First-principles data

crystal  case  method  mean Bader charge of Zr [e]  mean Bader charge of O [e]
m-phase ZrO₂ with P21/c symmetry  film constrained in plane to the (011) net of the polar phase, biaxially strained by +2%, in its own energetically favored orientation  r2SCAN+rVV10  2.68  -1.34